Task: estimate the r2SCAN meta-GGA result for La$_{2}$AlSi$_{2}$ (No. 55).
Answer: net magnetization 0.00 μ_B/atom

Task: estimate the r2SCAN meta-GGA result for FeRh3Ir (P21/m).
Answer: net magnetization 0.00 μ_B/atom

Task: estimate the r2SCAN meta-GGA result for Hf$_{5}$Mn$_{4}$Rh (No. 123).
Answer: net magnetization 0.00 μ_B/atom

Task: estimate the r2SCAN meta-GGA result for V9S8 (P1).
Answer: net magnetization 0.00 μ_B/atom